Comparing methods with experiment: density

KF·4H2O (P21/c): experiment: 1.455 g/cm³ (291 K); 1.45 g/cm³ | calculated: r²SCAN+rVV10 1.51 g/cm³
Tl2HgSiTe4 (I-42m): experiment: 7.687 g/cm³ (tetragonal, X-ray density) | calculated: PBEsol 7.872 g/cm³; HSE06 7.279 g/cm³; r2SCAN 7.29 g/cm³
SbClF8 (P-1): experiment: 3.28 g/cm³ (single crystal, X-ray density, X-ray diffraction) | calculated: r²SCAN+rVV10 3.67 g/cm³
Li4CdGe2S7 (Cc): experiment: 2.926 g/cm³ (monoclinic, X-ray density) | calculated: r2SCAN 2.89 g/cm³
orthorhombic Ni9S8: experiment: 5.273 g/cm³ (godlevskite, calculated from X-ray cell) | calculated: r2SCAN 5.48 g/cm³
Sr2Ca2Bi2Cu3O10 (I4/mmm): experiment: 6500 kg/m³, or 6.5 g/cm³ (Bi2223) | calculated: r2SCAN 6.46 g/cm³; r²SCAN+U 6.41 g/cm³
cristobalite-type BPO4 (I-4): experiment: 2.802 g/cm³ (high-cristobalite type, X-ray density); 2.804 g/cm³ (tetragonal, X-ray density, grown by chemical transport) | calculated: PBEsol 2.738 g/cm³; HSE06 2.73 g/cm³; PBE 2.656 g/cm³
demicheleite-(Cl) (BiSCl): experiment: 6.04 g/cm³ (298 K, X-ray) | calculated: HSEsol 5.92 g/cm³; r²SCAN+D3 5.93 g/cm³; optB88-vdW 5.84 g/cm³
MgCl2 (R-3m): experiment: 2.3 g/cm³ (298 K); 2.325 g/cm³ (298 K); 2.32 g/cm³ (rhombohedral) | calculated: HSE06+D3 2.45 g/cm³
MnSiO3 clinopyroxene: experiment: 3.819 g/cm³ (primitive clinopyroxene) | calculated: r²SCAN+U 3.78 g/cm³; r²SCAN+U+rVV10 3.85 g/cm³
ZnSiO3 ilmenite: experiment: 5.253 g/cm³ (ilmenite, X-ray density, powder X-ray diffraction) | calculated: PBE 5.028 g/cm³; r2SCAN 5.24 g/cm³; HSE06 5.236 g/cm³
half-Heusler LiZnAs (F-43m): experiment: 4.58 g/cm³ (zincblende) | calculated: PBEsol 4.805 g/cm³; PBE 4.592 g/cm³; r2SCAN 4.75 g/cm³